First-principles data

At the DFT (r2SCAN) level, titanium on the zirconium site paired with germanium on the zirconium site in monoclinic ZrO2 (in the q = -2 charge state) shows a Zr Bader charge (one atom, 3.1 Å from the defect center) of 2.64 e, an O Bader charge (one atom, 3.2 Å from the defect center) of -1.32 e, an O Bader charge (one atom, 3.6 Å from the defect center) of -1.32 e, an O Bader charge (one atom, 3.7 Å from the defect center) of -1.34 e, an O Bader charge (one atom, 3.9 Å from the defect center) of -1.34 e and an O Bader charge (one atom, 4.0 Å from the defect center) of -1.31 e. According to TASK on r²SCAN+rVV10 geometries, γ-InSe (R3m) with P on 3.12% of the Se sites (5.3×10²⁰ cm⁻³) (bulk layered crystal, periodic array of neutral dopants, site beside 3 In (in its layer's lower half, along z), at the undoped r2SCAN+rVV10 lattice, site symmetry 3m, no spin-orbit coupling) (remark: the same calculation in HSE06 missed its lab check; another form is close in energy, and other methods may prefer it) has an absorption-edge blueshift of 0.481 eV, a m*_opt (holes) of 0.591 mₑ and an unscreened plasma frequency of 1.11 eV. At the HSE06-D3(BJ)//r²SCAN+rVV10 level, the etch step (*Ge)3GeH + Cl2(g) → (*Ge)2GeHCl + *GeCl (Cl2 breaking the Ge-Ge back bond) on Ge(111) with a monolayer of H (one on each outermost Ge atom) (in-plane cell area of 1.25 nm²) (remark: not checked against measurements) shows a reaction energy from separated reactants to product at the most favorable site found of -0.42 eV. At the ωB97M-V/C-PCM//B3LYP-D4 level, the aqueous cleavage of the Si-N bond of Si(NH2)2(OH)-NHSiH3 (a cluster model of silicon nitride) by H3PO4 (no further explicit waters, etchant at 1 mol/L, associative path) (remark: this method missed its lab check; the vibrations don't confirm a saddle) shows a free energy of the hydrogen-transfer transition state TS2 with respect to the isolated reactants at 25 °C of -33.1 kJ mol⁻¹. At the PBEsol (partly with r²SCAN force constants) + T-matrix and Boltzmann transport level, nickel on the gallium site in β-Ga2O3 (direction-averaged, octahedral Ga position, defect charge +1, N_defect = 1 x 10^20 cm^-3, carrier scattering of phonons omitted) (remark: the same calculation in r2SCAN missed its lab check on dopants that give free carriers; the defect's scattering is probably a little low; the change in the bonds probably reaches beyond the atoms calculated) shows a lattice thermal conductivity at 300 K with a boundary scattering length of 20 nm of 5.43 W m⁻¹ K⁻¹, a lattice thermal conductivity at 300 K with a boundary scattering length of 100 nm of 8.76 W m⁻¹ K⁻¹ and a lattice thermal conductivity at 300 K with a boundary scattering length of 1000 nm of 13.2 W m⁻¹ K⁻¹. At the PBEsol on HSE06 geometries level, N on O's site next to Si on Ge's site in rutile GeO2 in P42/mnm (charge 0, spin 1/2, about C2v symmetry, nucleus: Ge with 6 O at 1.88 to 1.93 Å, 4.41 Å from the atom with the most spin) shows a nuclear quadrupole coupling constant C_Q of ⁷³Ge of 15.7 MHz and an atomic spin population (Voronoi partitioning) of -0.001 electrons. At the r²SCAN ΔSCF level, amorphous indium-gallium oxide (1:5 In:Ga) (free of defects) (remark: such values missed their lab check; a learned potential made the glass) shows a highest value over 8 quenched samples of the change in the mean O 1s less In 3d binding-energy difference relative to crystalline In2O3 of 0.42 eV and a between-sample variability (1 s.d.) of the shift in the mean O 1s binding energy referenced to In 3d, for 8 quenched samples of 0.1 eV. At the PBEsol on r²SCAN geometries level, an In atom inserted into amorphous Ta40W35Si25 (starting positions at the largest voids, after relaxation, mean over sites) (remark: not checked against measurements; a learned potential made the glass; an estimate, as the glass settled further at some sites) shows an incorporation energy with respect to bulk In of 2.00 eV. According to r²SCAN+rVV10, a rearranged form of amorphous SiO2 with free OH, after adsorbing 4.1 HF per nm² (1.45 nm² cell) (remark: a rebuilt layer, which a real surface needn't reach; one patch of a glass that a learned potential made) has a number of broken back bonds per cell of 9. According to harmonic transition-state theory on RPBE//rev-vdW-DF2, *CH3OH → *CH2OH + *H on Mo(321) predosed with bromine to 6.3 atoms nm⁻² (A = 1.11 nm²) (remark: the layer rearranges into a higher form than its reference, and a lower one may exist; any barrier to entering the layer is left out) has a log10 of the reactive sticking probability at 300 °C, assuming no blocking by the layer of -14.0. At the HSE06 ΔSCF on r²SCAN+rVV10 geometries level, a surface Al atom (bonded to 3 N and F; 1.8 Å below the adsorbate-free surface's top heavy atom) beside intact adsorbed EtSH on AlN(0001), with three F for every four top Al atoms (coverage 1.00 per nm²) (remark: its lab check passed, but had no case like this; the slab has an unscreened polarization field; the slab's own field lowers the top's lines by roughly 0.55 eV against the substrate's; a bond of the surface opens) shows an Al 2p3/2 binding energy shift relative to the substrate peak of 0.88 eV. At the HSE06//r²SCAN+rVV10 level, the reaction O(surface) + H2S(g) → S(surface) + H2O(g) on initially bare α-Al2O3(0001), after replacing 5.1 O per nm² by S (cell area 1.37 nm²) (remark: not checked against measurements; a rebuilt layer, which a real surface needn't reach) shows an integral reaction energy at this coverage, averaged from zero coverage of 0.54 eV and an average reaction energy from 2.9 per nm² to this coverage of 0.57 eV. According to rev-vdW-DF2, the NbI5 adsorbate on the Si termination of NbSi2(10-12) with an existing N(CH3)2 adlayer (3.3 N(CH3)2 nm⁻²) (A = 1.53 nm²) (remark: the search may have missed a lower arrangement of the layer) has a closest Nb(ads)–Si(surf) contact of 2.66 angstrom, a minimum Nb-Nb bond length between adsorbate and surface of 3.38 angstrom, a closest I(ads)–Nb(surf) contact of 2.91 angstrom, a closest I(ads)–Si(surf) contact of 2.85 angstrom and a longest intra-adsorbate Nb-I bond length of 3.02 angstrom. At the harmonic transition-state theory on r²SCAN+rVV10//rev-vdW-DF2 level, the reaction Ir(EtCp)(chd)* → Ir(cyclo[CH2CHCHCHCHCH])(EtCp)* + H* on Ir(211) precovered with 7.7 O per nm² (1.82 nm² cell, chd: 1,3-cyclohexadiene) (remark: the same calculation in rev-vdW-DF2 missed its lab check on clean surfaces' barriers; a lower path may have been missed; may be too fast, as any rise to the separated fragments isn't counted) shows a log10 of the reactive sticking probability at 300 °C, assuming no blocking by the layer of 0.0. At the optB88-vdW//rev-vdW-DF2 level, CH3OH adsorbed on Hf/N-terminated HfN(100) (remark: the same calculation in rev-vdW-DF2 missed its lab check on binding energies) shows a Gibbs free energy change on adsorption (harmonic) at 200 °C and 10 Pa of 0.22 eV, a Gibbs free energy change on adsorption (harmonic) at 300 °C and 10 Pa of 0.46 eV and a Gibbs free energy change on adsorption (harmonic) at 400 °C and 10 Pa of 0.69 eV. At the r²SCAN+rVV10 level, a loss peak (mostly the O-H stretch of OH bonded to three Mg) in the infrared difference spectrum (after less before, reacting groups only, field normal to the surface, 20 cm-1 line width) of the step O-H* + Hf(NMe2)4 → O-Hf(NMe2)3* + HNMe2 on hydroxylated MgO(111) at a bridging-OH coverage of 13.1 per nm² (simulation cell of 0.9 nm²) (remark: such values missed their lab check in r2SCAN+rVV10; the product may have lower forms) shows a harmonic vibrational frequency of 3911 cm^-1. According to DFT (r2SCAN), an In atom (bonded to 5 O; 2.00 Å from the defect) at an O vacancy (charge +2; the missing O was bonded to 1 In and 2 Zn; nearest metals Zn at 2.0 Å, In at 2.0 Å, Zn at 2.1 Å, Ga at 3.5 Å and In at 3.7 Å) in In-Ga-Zn oxide (amorphous, 1:2:1 metal atomic ratio) (remark: such values missed their lab check, which had only other elements; a learned potential made the glass; includes a lasting rearrangement of the glass; the sign means little, as η is near 1) has a ¹¹⁵In nuclear quadrupole coupling constant (C_Q) of -307 MHz and a η_Q of 0.90. At the r²SCAN+rVV10//rev-vdW-DF2 level, the reaction CH2F2* → CHF2* + H* on Rh(100) (remark: the same calculation in rev-vdW-DF2 missed its lab check) shows a forward activation barrier from the adsorbed reactant of 0.47 eV and an E_TS − E(gas-phase reactant) of 0.13 eV. At the r²SCAN+rVV10 level, wurtzite AlN alloyed with Si at 8.33% of the metal sites and C at 8.33% of the non-metal sites (no applied stress, one quasirandom Al44Si4C4N44 supercell, lowest-energy route found for polarity inversion of 48 f.u., path unconstrained) shows a V‡ per cation site of 21.18 Å3, a c/a ratio in the transition-state geometry of 1.624 and a computed bandgap (at the transition state) of 3.88 eV. According to rev-vdW-DF2, Al(C2H5) adsorbed on Al-terminated Al3Ti(110) precovered with 10.7 C per nm² (1.4 nm² cell) (remark: the surface itself rearranges; the layer has a lower arrangement that the search missed; may include a further rebuilding of the surface) has a ΔΦ_ads of 0.03 eV and a highest harmonic vibrational frequency of the adsorbate of 2978 cm^-1. At the DFT (r2SCAN) level, polar orthorhombic (Pca21) Hf0.5Zr0.5O2 with C on 1.56% of the anion sites and compensating vacancies on 1.56% of the O sites (zero stress, single Hf16Zr16CO62 SQS, homogeneous polarization switching via the tetragonal phase) (remark: the same calculation in r2SCAN+rVV10 missed its lab check; real films switch at far lower fields) shows a homogeneous-switching coercive field from the path's steepest slope, forward of 10.3 MV/cm and an intrinsic coercive field from max. dE/dP along the path, backward switching of 8.6 MV/cm. According to r²SCAN+rVV10//rev-vdW-DF2, the reaction Ru(cymene)(tmm)* + O* → Ru(cyclo[C(C(CH3)2)CHCHC(CH3)CHCH])(tmm)* + OH* on Ru(0001) precovered with 7.5 O per nm² (1.59 nm² cell, cymene: p-cymene, tmm: trimethylenemethane) (remark: the same calculation in rev-vdW-DF2 missed its lab check on clean surfaces' barriers) has an E_a relative to separately adsorbed reactants of 1.48 eV. At the DFT (r2SCAN) level, the recoil ejection of N from the surface of TiN(111), with a full layer of F in the places of the next N (0.93 nm² slab at 0 K, N launched along the outward normal from 2.45 Å below the top atom, 6 bonds to substrate Ti) (remark: not checked against measurements) shows an unrelaxed removal energy of neutral N (all atoms fixed) of 8.38 eV. According to r²SCAN+rVV10, a shorted capacitor of polar (Pca21) Hf0.5Zr0.5O2 (001) on Ti-ended TiN(111) and under Au(111) (8 cation planes thick, ordered alloy, rock-salt TiN and fcc Au strained to fit the film, abrupt single-domain model, polarization counted from cubic fluorite, polarized away from the top interface, at the interface that the polarization points away from) (remark: not checked against measurements; the film became distorted at an interface; the film reconstructed here) has a 2D density of Hf(film)···Au(electrode) close contacts of 3.8 per nm², a shortest distance from a film hafnium atom to an electrode gold atom of 3.56 angstrom and a mean contact distance between the film's hafnium and the electrode's gold atoms of 3.64 angstrom.